DFT results

| Compound | Case | Functional | Remark | Result |
|---|---|---|---|---|
| amorphous 2:1:1 indium-gallium-zinc oxide | O atom (bonded to 1 In, 1 Ga and 2 Zn; 2.62 Å from the defect) at interstitial H (charge -1; as H on metal; nearest metals In at 1.8 Å, Ga at 2.4 Å, In at 2.6 Å, In at 3.2 Å and Zn at 3.4 Å) | r²SCAN | not checked against measurements; a learned potential made the glass; usually not the lowest form at this charge; includes a lasting rearrangement of the glass; without the cell's charged background, about 0.2 eV higher per unit of positive charge; with the core hole its sign may differ | initial-state O 1s core-level shift (CLS) from the mean O binding energy in the defect-free film 0.20 eV; initial-state ΔBE(O 1s) vs. the same atom without the defect 0.13 eV |
| clean W(110) | ordered monolayer of the phosphonic acid C8H19O3P (R-PO(OH)2 → RPO3* + H2, R = octyl), surface density 4.72 molecules per nm², 1 in each cell | r²SCAN+rVV10 on rev-vdW-DF2 geometries | this kind of calculation missed its lab check; such changes were mostly too negative | overlayer-induced change in work function ΔW -1.76 eV |
| SiF3I* -> SiF3* + I* on PtSi(011) with Si termination, in the b < a < c setting | - | harmonic transition-state theory on r²SCAN+rVV10//rev-vdW-DF2 | the same calculation in rev-vdW-DF2 missed its lab check on barriers | base-10 logarithm of the forward reaction rate constant in s⁻¹ at 200 °C 8.9; base-10 logarithm of the forward reaction rate constant in s⁻¹ at 300 °C 9.5; base-10 logarithm of the forward reaction rate constant in s⁻¹ at 400 °C 9.9; base-10 logarithm of the per-site reverse rate constant in s⁻¹ at 300 °C and unit coverages -5.7; log10 γ at 300 °C, γ = reaction probability per gas-surface collision -3.6 |
| Ir_2 on clean Ge(100)-p(2×2) with buckled dimers | putative global minimum, including any reaction with the surface | HSE06+D3(BJ)//r²SCAN+rVV10 | the same calculation in r2SCAN+rVV10 missed its lab check; may include a change of the surface itself; an atom lies within the surface; it reacts with the surface, and a lower structure may well be missing | cluster binding energy per atom vs. separated adatoms on the surface (positive = bound) 1.31 eV; average energy per atom needed to remove all atoms of the cluster from the surface to vacuum as free atoms 6.50 eV |
| a-Al2O3 (7.2 OH/nm²) | reaction SiH3Me → SiH2Me* + H* (SiH3Me = methylsilane), simulation cell cross-section 1.11 nm² | r²SCAN+rVV10 | not checked against measurements; one patch of a glass that a learned potential made; the slab has a lower form | E(adsorbed products) − E(separated reactants) 0.31 eV |
| α-quartz SiO2 | Ir incorporated on the Si sublattice, charge +2, spin 1/2, about C2 symmetry, nucleus: O with 2 Si at 1.58 to 1.63 Å, 3.89 Å from the atom with the most spin, mean of 2 alike | r²SCAN on HSE06 geometries | - | ¹⁷O C_Q -5.27 MHz; Voronoi atomic spin population ρ 0.006 electrons |
| aqueous cleavage of the Si-N bond of Si(NH2)3-N(SiH3)2 (a cluster model of silicon nitride) by acetic acid | 3 additional explicit water molecules, 1 M etchant, associative mechanism | PBE0-D3(BJ)/SMD//B3LYP-D4 | this method missed its lab check | ΔG(separated reactants → adduct IM3) at 25 °C -14.9 kJ/mol; free energy of the Si–N bond-breaking transition state TS4 relative to the isolated reactants at 25 °C 59.3 kJ/mol; Gibbs free energy of the product complex relative to the separated reactants at 25 °C -41.2 kJ/mol |
| gaseous RhO3 | name: rhodium trioxide | ωB97M-V without VV10//ωB97X-D3(BJ) | not checked against measurements; spin-contaminated | isotropic static electronic polarizability 6.89 Å3 |
| shorted parallel-plate capacitor made of (0001)-oriented WZ Ga0.67Sc0.33N and (111)-oriented, nitrogen-terminated TiN electrodes | 8 cation layers thick, ordered alloy with zigzag minority-cation chains, rock-salt TiN strained to match the film, abrupt single-domain model, interface with the polarization pointing away from it | r²SCAN+rVV10 | not checked against measurements | interplanar distance from the film's interfacial cation layer to the nearest electrode plane 2.23 Å; intralayer buckling of the electrode's 1st layer 0.22 Å; Bader charge per unit area of the electrode half nearer the interface -1.62 e/nm²; mean Bader charge q_Bader of the film's outermost N -1.21 e; maximum vertical offset Δz of the film's N from its outermost cations (positive toward the electrode) 0.81 Å |
| oxygen vacancy with incorporated nitrogen near the interface between amorphous HfO2 and the amorphous InGa3Zn2O8 beneath it | within non-crystalline HfO2, 5.8 Å from interface no. 1 | r²SCAN | one site in one model; a lower structure may be missing; includes a wider rearrangement of the stack; not checked against measurements | energy change on passivation, atoms exchanged with N2 molecules, Fermi level at midgap of amorphous InGa3Zn2O8 (negative if exothermic) 1.70 eV; DFT reaction energy of NH3 passivation with 3/2 H2 by-product, E_F at mid-gap in amorphous InGa3Zn2O8 (negative values exothermic) 2.69 eV |
| Si0.5Ge0.5(100)-(2×1):H (1 H per dimer atom) | reaction aniline → NHPh* + H* (by N-H scission, opening one of the surface's Si-Ge bonds), 1.22 nm² periodic slab, gas held at 10 Pa | transition-state theory on ωB97M-V//r²SCAN+rVV10 | r2SCAN+rVV10 missed its lab check on sticking probabilities; one random arrangement of the alloy | Arrhenius activation energy E_a with the adsorbed state as initial state, T = 250 °C 0.92 eV; log10 of the rate constant from the adsorbed state in s⁻¹ at 250 °C 2.3; log10 k_r (reverse reaction, k_r in s⁻¹) at 250 °C 1.3; log₁₀ of the forward reaction rate per surface site (s⁻¹) at 250 °C, back reaction ignored -5.8 |
| Mo(allyl)Cp(CO)2/O2/NH3 thermal ALD process for Mo on Mo(110) | doses: 10 Pa for 2 s then 100 Pa for 10 s then 100 Pa for 10 s, with 5 s purges | a mean-field microkinetic model on rev-vdW-DF2 (worse than guessing on published processes) | this model missed its lab check; the precursor already loosens a ligand as it lands; the model has no sink for the precursor's carbon, so any that stays limits growth; no sign that the precursor is stable; saturation is unsure, as dense layers rebuild the surface; rests on which adsorbates are assumed to crowd each other; the precursor may go on decomposing, so the real window may end far lower; the film may be impure | ALD window upper limit (scan range 50–400 °C) 400 °C |